Computed values

crystal  space group  case  theory  result
Ni5Na2O10  C2/m, no. 12  temperature: 300  Boltzmann equation in r2SCAN+U  mean width of the phonons, as a share of their frequency, in r2SCAN+U at 300 K 1.6 %; share of the lattice thermal conductivity that is tunnelling between modes at 300 K by the Boltzmann equation in r2SCAN+U 8.20 %
Cu2Pr2O5  Pbam, no. 55  temperature: 300  Boltzmann equation in r2SCAN+U  mean width of the phonons, as a share of their frequency, in r2SCAN+U at 300 K 3.4 %; share of the lattice thermal conductivity that is tunnelling between modes at 300 K by the Boltzmann equation in r2SCAN+U 23.78 %
CrTaO4  P2/m  temperature: 300  Boltzmann equation in r2SCAN+U  mean width of the phonons, as a share of their frequency, in r2SCAN+U at 300 K 1.7 %; share of the lattice thermal conductivity that is tunnelling between modes at 300 K by the Boltzmann equation in r2SCAN+U 4.00 %
Lu2CrSbO7  Imma  temperature: 300  Boltzmann equation in r2SCAN+U  mean width of the phonons, as a share of their frequency, in r2SCAN+U at 300 K 5.1 %; share of the lattice thermal conductivity that is tunnelling between modes at 300 K by the Boltzmann equation in r2SCAN+U 27.54 %
VTaTiO6  I4_1md, no. 109  temperature: 300  Boltzmann equation in r2SCAN+U  mean width of the phonons, as a share of their frequency, in r2SCAN+U at 300 K 4.0 %
ZnNi2SeO6  R-3  temperature: 300  Boltzmann equation in r2SCAN+U  mean width of the phonons, as a share of their frequency, in r2SCAN+U at 300 K 1.9 %; share of the lattice thermal conductivity that is tunnelling between modes at 300 K by the Boltzmann equation in r2SCAN+U 5.34 %
FeZnO2  P4_2/mmc, no. 131  temperature: 300  Boltzmann equation in r2SCAN+U  mean width of the phonons, as a share of their frequency, in r2SCAN+U at 300 K 1.4 %; share of the lattice thermal conductivity that is tunnelling between modes at 300 K by the Boltzmann equation in r2SCAN+U 1.80 %
Co2V2O7  P21/c  temperature: 300  Boltzmann equation in r2SCAN+U  mean width of the phonons, as a share of their frequency, in r2SCAN+U at 300 K 1.9 %; share of the lattice thermal conductivity that is tunnelling between modes at 300 K by the Boltzmann equation in r2SCAN+U 9.40 %